Calculated properties

TiN(111)–orthorhombic Hf0.5Zr0.5O2–TiN(111) sandwich structure with its oxygen content raised by 5.6 atoms/nm², Hf atom (bonded to 6 O at 2.05 to 2.43 Å and 1 N at 2.09 Å; bonded to the added N; 2.8 Å into the orthorhombic Hf0.5Zr0.5O2 from the electrode's outer plane that the polarization points towards) at N on O's site (1.5 Å outside the electrode's outer plane that the polarization points towards) in a stack
functional: PBEsol ΔSCF on r2SCAN geometries
remark: atoms' shifts narrowly missed their lab check; one small model of the interface; the oxide has a head-to-head domain wall; without the defect, a final state screened by an electron from the metal, up to 1 eV under the poorly screened one; a final state screened by an electron from the metal, up to 1 eV under the poorly screened one; the frozen core made Hf's shifts 21% too large in test molecules
Hf 4f core-level shift relative to the same atom in the defect-free structure: -0.41 eV
contribution of initial-state effects to the hafnium 4f XPS shift compared with the same atom without the defect: -0.44 eV
final-state contribution to the Hf 4f core-level shift relative to the same atom without the defect: 0.03 eV

HfO2/SiO2 on Si(110), Hf atom (bonded to 6 O at 1.94 to 2.70 Å; 2.3 Å from the defect's centre; 1.4 Å into the amorphous HfO2 from the SiO2/HfO2 interface nearest the channel's upper face) at an O vacancy (charge +2; 0.6 Å into the amorphous SiO2 from the SiO2/HfO2 interface nearest the channel's upper face) in a stack
functional: r2SCAN ΔSCF on HSE06 geometries
remark: atoms' shifts narrowly missed their lab check; one small model of the interface; includes a wider rearrangement of the stack; without the defect, a final state kept from drawing electrons into an empty level; a final state kept from drawing electrons into an empty level; the frozen core made Hf's shifts 21% too large in test molecules
Hf 4f core-level shift relative to the same atom in the defect-free structure: 0.63 eV

non-crystalline HfO2 confined between the (001) faces of two TiN electrodes, Hf atom (bonded to 6 O at 2.01 to 2.78 Å, 1 F at 2.14 Å and 1 N at 2.73 Å; bonded to the added F; 2.8 Å into the amorphous HfO2 from the electrode's outer plane) at F on O's site (2.0 Å into the amorphous HfO2 from the electrode's outer plane) in a stack
functional: r2SCAN ΔSCF
remark: atoms' shifts narrowly missed their lab check; one small model of the interface; the stack has a lower, rebuilt form; without the defect, a final state screened by an electron from the metal, up to 1 eV under the poorly screened one; a final state screened by an electron from the metal, up to 1 eV under the poorly screened one; the frozen core made Hf's shifts 21% too large in test molecules
Hf 4f core-level shift relative to the same atom in the defect-free structure: 0.25 eV

a-HfO2 on monolayer WS2, Hf atom (bonded to 7 O at 2.01 to 2.39 Å; 2.9 Å from the defect's centre; 2.5 Å into the amorphous HfO2 from the interface) at interstitial H (charge +1; 0.5 Å into the amorphous HfO2 from the interface) in a stack
functional: PBEsol ΔSCF on HSE06+D3(BJ) geometries
remark: atoms' shifts narrowly missed their lab check; one small model of the interface; the frozen core made Hf's shifts 21% too large in test molecules
Hf 4f core-level shift relative to the same atom in the defect-free structure: 0.58 eV
contribution of initial-state effects to the hafnium 4f XPS shift compared with the same atom without the defect: 0.58 eV
final-state contribution to the Hf 4f core-level shift relative to the same atom without the defect: 0.00 eV